CsCl-type CaHg in Pm-3m / r²SCAN / atomic volume: 26.6 Å³ per atom